Computed values

r2SCAN+U predicts that Mg₄NiO₅ in C2/m has a calculated E_gap of 4.0 eV. DFT-HSE06 gives a vacancy of Ga next to interstitial H in β-Ga2O3 in C2/m (remark: v_Ga–H_i can rearrange into a lower defect; shallow levels aren't counted) a most negative thermodynamically stable charge state of -2 e. r2SCAN with HSE06 band edges gives Al substituting for Sn in ordered MgSn₀.₅Ge₀.₅N₂ in Pmn2₁ (remark: further charges may be stable) an E(0/−1) - E_VBM of 0.97 eV and an E_CBM - E(0/−1) of 1.76 eV. DFT-r2SCAN predicts that the (110) Ba₄InIr₃O₁₂ surface in C2/m (half a plane of In termination above Ba, O, 2 O, BaO and 2 O) has a work function Φ of 3.7 eV. DFT-r2SCAN predicts that the (01-12) surface of ternary skutterudite Rh2Ge3Se3 in R-3 (ending in Se over 2 Ge, from the bulk band edges) has an electron affinity (EA) of 4.2 eV. r2SCAN with HSE06 band edges predicts that a native O interstitial in Nb₂O₂(Se₂O₅)(SeO₃)₂ in Pc (under the most favorable growth conditions for the defect) (remark: further charges may be stable) has a formation energy with the Fermi level at midgap of 1.81 eV. DFT-r2SCAN gives a neutral Se vacancy in perovskite CuSeO₃ (Se-rich conditions) an E_form of 4.6 eV. r2SCAN+rVV10 gives the (100) pyrite-type MnTe₂ surface (Te termination above Mn) a magnetization integrated within the sphere around each topmost Mn atom of 4.34 μ_B. r2SCAN+rVV10 with HSE06 band edges predicts that interstitial Se in 2H-MoSe2 in P63/mmc (remark: further charges may be stable) has a ZPL energy for hole capture by the -2 charge state of 1.14 eV, a structural relaxation energy after a defect of charge -2 captures a hole of 0.11 eV, a mean phonon energy of the q → q + 1 hole-capture transition with q = -2 of 14 meV, a S (Huang–Rhys, lower bound) for h⁺ capture at q = -2 of 7.8, a ΔEb (classical, nonradiative hole capture, q = -2) of 2.45 eV and a luminescence peak if a centre of charge -2 captures a hole radiatively of 1.03 eV. DFT-r2SCAN gives the (100) SrIr₄B₄ surface in P4₂/n (half a plane of Sr termination above Ir) a mean in-plane tensile surface stress of 0.1 N/m. r2SCAN+U gives the (001) surface of Ni4Nb2O9 in Pbcn (ending in half a plane of Ni over O, from the bulk band edges) an ionisation energy of 4.8 eV. DFT-r2SCAN gives the (001) Gd₂ZnO₄ surface in C2/m (O termination above Gd, from the bulk band edges) an ionisation energy of 6.1 eV. r2SCAN+U on a learned potential's paths predicts that V_{La} migration in La₂NiRuO₆ in P2₁/c (ion charge: 3, path: the easiest) has a migration energy barrier of 2.41 eV. DFT-r2SCAN predicts that beta-PaH3 in Pm-3n has a formation energy per atom of -0.4 eV per atom. r2SCAN+rVV10 predicts that a neutral Sb vacancy in SbSiSe₃ in R-3 (Sb-rich conditions) has a formation energy without structural relaxation of 1.83 eV. DFT-HSE06 predicts that a Te vacancy in LaBi₃Te₆ in P2₁/m (crystallographic site 2e, x/a = 0.12, y/b = 0.25, z/c = 0.48) (remark: further charges may be stable) has an E(+2/0) - E_VBM of 0.54 eV and an E_CBM - E(+2/0) of 0.59 eV.